{"compound": "clinopyroxene NaInGe₂O₆", "system": "Vac_O⁰ center (3-fold site), 40-atom cell, from the pure elements", "method": "SevenNet-0+D3(BJ) (machine-learned potential)", "defect formation energy [eV]": 3.4}
{"compound": "Ca₂Zn₂As₃", "space_group": "P1̄", "system": "As_Ca⁰ center (10-fold site), 28-atom cell, from the pure elements", "method": "HSE06", "remark": "doubtful: it includes the strain energy of another functional's geometry", "defect formation energy [eV]": 4.4}
{"compound": "Ca₂MnTaO₆", "space_group": "P2₁/m", "system": "Vac_Ta⁰ center, 40-atom cell, from the pure elements", "method": "PBEsol", "defect formation energy [eV]": 7.9}
{"compound": "SrVNiAs₂", "space_group": "I4̄m2", "system": "Va_Ni⁰ center, 25-atom cell, from the pure elements", "method": "optPBE-vdW", "remark": "doubtful: it includes the strain energy of another functional's geometry", "defect formation energy [eV]": 1.0}
{"compound": "Pd₅SnTe₂", "system": "Pd_Sn⁰ center in a sheet, 32-atom cell, from the pure elements", "method": "PBEsol", "remark": "doubtful", "defect formation energy [eV]": 2.3}
{"compound": "La₂Pt₄AlSi₃", "space_group": "C222", "system": "Vac_Pt⁰ center (site 3 of 3), 30-atom cell, from the pure elements", "method": "GAM", "remark": "doubtful: it includes the strain energy of another functional's geometry", "defect formation energy [eV]": 3.4}
{"compound": "Hf3SnN2", "space_group": "P63/mmc", "system": "neutral N vacancy, 36-atom cell, from the pure elements", "method": "HSE06", "remark": "doubtful: it includes the strain energy of another functional's geometry", "defect formation energy [eV]": 3.4}
{"compound": "Cd2HgSe2Te", "space_group": "Cm", "system": "neutral Te vacancy, 36-atom cell, from the pure elements", "method": "MS-B86bl", "remark": "doubtful: it includes the strain energy of another functional's geometry", "defect formation energy [eV]": 1.5}